r²SCAN-D4//ωB97X-D3(BJ) run on dissociative electron capture by gaseous TiF4 to give TiF3⁻ and atomic fluorine (remark: not checked against measurements) finished: thermochemical threshold energy at 0 K = 5.16 eV